Calculated properties

We ran HSE06 ΔSCF on an In atom (bonded to 3 O at 2.14 to 2.25 Å and 2 As at 2.66 to 2.91 Å; at the interface) in a stack of Al2O3 film on the In-terminated InAs(001) substrate (remark: atoms' shifts narrowly missed their lab check; one small model of the interface) and found that its core-level In 3d binding-energy shift (relative to the mean line inside the InAs) is 0.43 eV.
When Y-O bond scission by aqueous HF2⁻ in Y(OH)2(H2O)-OSi(OH)3 (a model cluster for Y silicate) (3 further explicit waters, etchant at 1 mol/L, a path on which the metal first binds the new group) is calculated with ωB97M-V/SMD//B3LYP-D4 (remark: this method missed its lab check; includes the metal's uptake of water; the metal may hold too few waters; forms with a further bridge, which can be much lower, were left out), the electronic energy of the third intermediate relative to the separated reactants (with the bond whole and a new group other than water on the metal) is -174.4 kJ/mol, the electronic energy of the fourth transition state relative to the separated reactants (Y-O breaks) is -153.7 kJ/mol and the electronic energy of the product complex relative to the separated reactants is -160.5 kJ/mol.
We ran transition-state theory on r²SCAN+rVV10 on the reaction Zr(NMe2)4 → ZrC8H24N4(H)* (in which the surface's O-H bond parts, with what it took from the surface in brackets; Zr(NMe2)4 = tetrakis(dimethylamido)zirconium) on a-HfO2 with a surface OH coverage of 6.7 per nm² (1.19 nm² cell, gas at 10 Pa) (remark: this method missed its lab check on sticking probabilities; from a constrained structure, not a true saddle; one patch of a glass that a learned potential made; the product can fall back, so it assumes a further step that takes 1 s; with estimated vibrations) and found that its log10 of the net rate per site in s⁻¹, ignoring competing reactions (150 °C) is 4.2, its log10 of the net rate per site in s⁻¹, ignoring competing reactions (250 °C) is 4.1, its log10 of the net rate per site in s⁻¹, ignoring competing reactions (350 °C) is 2.2 and its log10 of the net rate per site in s⁻¹, ignoring competing reactions (450 °C) is -0.9.
When oxygen vacancy (V_O) close to the interface between amorphous SiO2 and amorphous InGaZnO4 (3.1 Å into the amorphous InGaZnO4 from interface 2, total charge 0, reaction: the O vacancy + H2 → 2 H on its cations) is calculated with DFT-HSE06 (remark: one path at one site in one model; an end point may not be fully relaxed; the path dips below its start; the path dips below its end; the reactants have a lower arrangement; not checked against measurements), the reaction energy (final less initial state) is -0.96 eV.
We ran ωB97M-V/C-PCM//B3LYP-D4 on aqueous-phase scission of the vanadium–oxygen bond in VO(OH)2-OVO(OH)2 (a molecular model for V2O5) by the F⁻ ion (3 further explicit waters, etchant at 1 mol/L, a path on which the metal first binds the new group) (remark: this method missed its lab check; the metal has fewer neighbors than in many solids, so may react far more easily than its film; the metal may hold too few waters; ωB97M-V's barriers on metals are below measured ones; forms with a further bridge, which can be much lower, were left out) and found that its Gibbs energy barrier at 25 °C (largest rise from the reactants or any minimum reached first) is 32.5 kJ/mol and its log10 of the Eyring rate per bond in s⁻¹ (25 °C, 1 mol/L of etchant) is 7.1.
We ran r²SCAN+rVV10 on the reaction [C2H3O2]* + Ru(C6H6)(chd) → [C2H3O2]Ru(C6H6)* + chd (Ru(C6H6)(chd) = (benzene)(1,3-cyclohexadiene)ruthenium) at a full inhibitor layer of acetic acid (bound by AcOH → C2H3O2* + ½ H2; 7.6 per nm²) on bare ruthenium(0001) (1.57 nm² cell) (remark: not checked against measurements; from a constrained structure, not a true saddle; the true top may be higher) and found that its transition-state energy (relative to the separated reactants) is 2.70 eV and its activation barrier (from the adsorbed state) is 3.14 eV.
When the gas-phase reaction SbH2(OEt) → SbH2 + OEt is calculated with a collision-limit estimate on ωB97M(2)//PBE0-D3(BJ) (remark: not checked against measurements), the log10 of an upper bound on the high-pressure rate constant in s⁻¹ (200 °C) is -11.4, the log10 of an upper bound on the high-pressure rate constant in s⁻¹ (300 °C) is -6.1 and the log10 of an upper bound on the high-pressure rate constant in s⁻¹ (400 °C) is -2.4.
When wurtzite AlN with Sc on 33.3% of the cation sites ((0001) film at +3% biaxial strain, one quasi-random Al32Sc16N48 cell, single domain) is calculated with DFT (LDA) (remark: not checked against measurements; functionals disagree widely), the piezoelectric constant e33 is 4.47 C/m².
We ran ωB97M(2)//PBE0-D3(BJ) on the gas-phase reaction ZnMe(GeH3) → ZnMe + GeH3 and found that its bond dissociation enthalpy at 298 K is 288.5 kJ/mol.
We ran transition-state theory on PBE0-D3(BJ) on the gas-phase reaction Ta(NtBu)(NEtMe)3 + SiH4 → Ta(NtBu)H(NEtMe)2 + SiH3(NEtMe) (remark: not checked against measurements; the saddle lies below the separated products) and found that its log10 of the rate per molecule in s⁻¹ under 100 Pa of the co-reactant (200 °C) is -2.9, its log10 of the rate per molecule in s⁻¹ under 100 Pa of the co-reactant (300 °C) is -2.1 and its log10 of the rate per molecule in s⁻¹ under 100 Pa of the co-reactant (400 °C) is -1.6.
We ran ωB97X-D3(BJ) on gaseous SiHCl⁻ (doublet, anion of: chlorosilylene) and found that its harmonic wavenumber (mode 1 of 3 in ascending order) is 375 cm-1, its harmonic wavenumber (mode 2 of 3 in ascending order) is 748 cm-1 and its harmonic wavenumber (mode 3 of 3 in ascending order) is 1920 cm-1.
We ran harmonic transition-state theory on optB88-vdW//rev-vdW-DF2 on BN* → B* + N* on Al/Co-terminated CoAl(110) (remark: the same calculation in rev-vdW-DF2 missed its lab check on barriers) and found that its log10 of the forward rate constant in s⁻¹ (200 °C) is -2.6, its log10 of the forward rate constant in s⁻¹ (300 °C) is 0.2, its log10 of the forward rate constant in s⁻¹ (400 °C) is 2.1 and its log10 of the backward rate constant in s⁻¹ (300 °C, per site at unit coverages) is 2.1.
We ran rev-vdW-DF2 on pseudomorphic Ta on bare cubic TaN(100) (remark: the same calculation in r2SCAN+rVV10 missed its lab check on wetting; a layer relaxed to another structure in this method; a soft, vacancy-free slab, unlike the real crystal; the slab's layers can slide, which moves energies by 0.2 eV) and found that its energy per atom to add monolayer 3 from the unstrained bulk metal is -0.08 eV.
When a surface Ni atom (bonded to 6 Al and 4 Ni, and to P of the adsorbate; level with the adsorbate-free surface's top heavy atom) beside intact adsorbed PH3 on bare, unpassivated (110) NiAl (coverage 1.08 per nm²) is calculated with r²SCAN+rVV10, the shortest bond length Ni-Al is 2.51 Å, the longest bond length Ni-Al is 2.54 Å, the shortest bond length Ni-Ni is 2.91 Å, the longest bond length Ni-Ni is 2.92 Å and the bond length Ni-P (to the adsorbate) is 2.15 Å.
We ran RPBE on rescaled PBEsol geometries on the [001] step on the (110) surface of cubic molybdenum (Mo) in Im-3m (unreconstructed, one layer high, from the vicinal (750) surface with terraces 13.3 Å wide) (remark: such dipoles came out smaller than the few measured ones) and found that its step dipole moment per period (positive if it lowers the work function) is 0.248 D.
When α-PbO2-type TiO2 with 1 Er for Ti and 1 Ta for Ti in 8 formula units (lowest arrangement found, stress-free) is calculated with HSE06 on r²SCAN+rVV10 geometries (remark: the same calculation in r2SCAN+rVV10 missed its lab check; the α-PbO2-type cell is partly reconstructed; these methods wrongly put other TiO2 phases below rutile; the α-PbO2-type cell's phonons weren't tested), the energy relative to the rutile phase is -37.0 meV per formula unit.
When the point defect P(Si) in zircon-type hafnium silicate (net spin 1 μB at charge -4 and 0 μB at charge -5) is calculated with HISS (remark: it has rearranged away from the named sites; one charge is never the lowest (negative U); an unsure charge correction; this method missed its lab check), the transition level above valence band (-4/-5) is 7.31 eV and the transition level below conduction band (-4/-5) is 0.90 eV.
We ran r²SCAN+rVV10 on Ti(OiPr)4 adsorbed on β-Si3N4(0001) with 6.0 F and 6.0 NH per nm² (coverage 0.67 per nm², intact) and found that its deformation energy of the surface is 0.04 eV, its deformation energy of the adsorbate is 0.10 eV, its interaction energy of the deformed adsorbate and surface is -1.22 eV and its nonlocal dispersion term of the adsorption energy is -0.75 eV.
We ran harmonic transition-state theory on rev-vdW-DF2 on the reaction NH3* + F* → NH2* + HF* on Al-terminated RuAl(100) (remark: this method missed its lab check on barriers; a lower minimum lies just before the saddle) and found that its log10 of the forward rate constant in s⁻¹ (200 °C, per site at unit coverages) is -5.4, its log10 of the forward rate constant in s⁻¹ (300 °C, per site at unit coverages) is -2.3 and its log10 of the forward rate constant in s⁻¹ (400 °C, per site at unit coverages) is -0.1.
We ran PBE0-D3(BJ)/SMD//B3LYP-D4 on Ge-O bond breaking by HCl(aq) in GeO2 modeled as a GeF3-OGe(OH)3 cluster (3 further explicit waters, etchant at 1 mol/L, its parts already together, associative path) (remark: this method missed its lab check; in ωB97M-V/SMD it lies below a neighboring minimum, so is no barrier from that side) and found that its Gibbs energy of the third transition state relative to the separated reactants (H transfer, 25 °C) is -29.6 kJ/mol.
We ran BEEF-vdW on rescaled rev-vdW-DF2 geometries on a substitutional Ga impurity at a lattice site 4.4 Å beneath the (110) surface of W (remark: the same calculation in rev-vdW-DF2 missed its lab check on pure metals) and found that its substitution energy (Ga taken from gaseous GaH3 minus 3/2 H2, W returned to solid W) is -0.55 eV.
When O-deficient orthorhombic Pca2_1 ZrO2 with uncompensated vacancies on 3.12% of the O sites ((001) film at +2% biaxial strain, Zr32O62 cell, single domain, axis 1 the long one and 3 along the polarization as counted from fluorite) is calculated with DFT-r2SCAN (remark: not checked against measurements), the elastic constant C44 is 80 GPa, the elastic constant C55 is 65 GPa and the elastic constant C66 is 98 GPa.
When COOH_ad → CO2_ad + H_ad on Al-terminated γ-TiAl (110) is calculated with RPBE//rev-vdW-DF2, the activation barrier from the adsorbed reactant is 0.82 eV.
When the electron-attachment-induced fragmentation of vapor-phase HSO2 into S(O)H⁻ and neutral O is calculated with r²SCAN-D4//ωB97X-D3(BJ) (remark: not checked against measurements), the thermochemical threshold energy at 0 K is 2.93 eV.
When an In atom (bonded to 5 O; 2.82 Å from the defect) at interstitial H (charge -1; as a hydroxyl; nearest metals Zn at 2.3 Å, In at 2.5 Å, In at 2.6 Å, In at 2.8 Å and In at 2.8 Å) in amorphous In-Zn-O with In:Zn = 1:1 is calculated with LAK on r²SCAN geometries (remark: such values missed their lab check, which had only other elements; a learned potential made the glass; metals trap two of the electrons, and in HSE06 such forms are almost never as stable as charge +1; includes a lasting rearrangement of the glass), the quadrupole coupling C_Q of ¹¹⁵In is 243 MHz.
We ran transition-state theory on rev-vdW-DF2//r²SCAN+rVV10 on the reaction Si-H* + MoCl5 → Si-MoCl4* + HCl (ligand exchange on a hydrogen-ended surface) on H-terminated Si(100)-(2×1) with one H per dimer atom (1.18 nm² cell) (remark: not checked against measurements) and found that its log10 of the rate of crossing the barrier in s⁻¹ (from the gas at 1 Torr, per free site, 100 °C) is -0.3, its log10 of the rate of crossing the barrier in s⁻¹ (from the gas at 1 Torr, per free site, 200 °C) is -0.2, its log10 of the rate of crossing the barrier in s⁻¹ (from the gas at 1 Torr, per free site, 300 °C) is -0.1, its log10 of the rate of crossing the barrier in s⁻¹ (from the gas at 1 Torr, per free site, 400 °C) is 0.0, its log10 of the rate constant of crossing the barrier in s⁻¹ (from the adsorbed state, 100 °C) is 3.6 and its log10 of the rate constant of crossing the barrier in s⁻¹ (from the adsorbed state, 200 °C) is 5.5.
When Si3Ge:Sn (P-4m2, [Sn] = 3.8×10²⁰ cm⁻³, 3.12% of Ge sites) (ordered alloy, periodic array of neutral dopants, at the undoped r2SCAN lattice, no spin-orbit coupling) is calculated with HSE06 on r²SCAN geometries (remark: this method missed its lab check), the calculated change in the band gap on doping (between the host-like band edges) is -0.021 eV.
We ran DFT-PBEsol on Sb_5 on clean distorted-cubic TaN(100) (lowest form found, unreacted with the surface) (remark: the same calculation in r2SCAN+rVV10 missed its lab check; a larger cell may hold a lower, longer shape; a soft, vacancy-free slab, unlike the real crystal) and found that its binding energy per atom against isolated adatoms (positive if bound) is 0.31 eV, its energy to detach one atom as an isolated adatom is 0.03 eV, its binding energy per atom against free atoms (positive if bound) is 3.56 eV and its energy to split into adsorbed clusters of 3 and 2 atoms is 0.20 eV.
We ran DFT-r2SCAN on a Ga atom (bonded to 5 O; 3.50 Å from the defect) at an O vacancy holding one H (charge +1; as H on metal; the missing O was bonded to 1 Ga and 3 Zn; nearest metals Ga at 1.8 Å, Zn at 1.9 Å, Zn at 2.9 Å, Zn at 3.1 Å and Ga at 3.3 Å) in amorphous InGaZnO4 generated with a cooling rate of 3 K/ps (remark: such values missed their lab check; a learned potential made the glass; includes a lasting rearrangement of the glass) and found that its quadrupole coupling C_Q of ⁷¹Ga is -7.4 MHz and its field-gradient asymmetry η is 0.62.
When SF4 adsorbed on amorphous Al2O3 with 7.2 OH per nm² (coverage 0.90 per nm², intact) is calculated with rev-vdW-DF2//r²SCAN+rVV10 (remark: not checked against measurements; partly dissociated, with a bond stretched by over 18%; one small patch, and a learned potential made the glass; the surface is metastable, as it has a lower form; at best metastable, as a reacted form is lower in r2SCAN+rVV10), the adsorption energy (negative if bound) is -0.78 eV.
We ran DFT-r2SCAN on an O atom (bonded to 2 In, 1 Ga and 1 Zn; 3.42 Å from the defect) at an O vacancy holding one H (charge -1; as H on metal; the missing O was bonded to 3 Ga; nearest metals Ga at 1.4 Å, In at 2.1 Å, Zn at 2.4 Å, Ga at 3.3 Å and Ga at 3.4 Å) in amorphous In-Ga-Zn oxide (In:Ga:Zn = 1:3:2) (remark: such values missed their lab check; a learned potential made the glass; metals trap two of the electrons, and in HSE06 such forms are almost never as stable as charge +1) and found that its quadrupole coupling C_Q of ¹⁷O is -2.02 MHz and its field-gradient asymmetry η is 0.68.
We ran DFT-r2SCAN on cubic rhodium (Rh) in Fm-3m (in compression along [100], other stresses relaxed) and found that its Young's modulus (at small strain) is 331 GPa.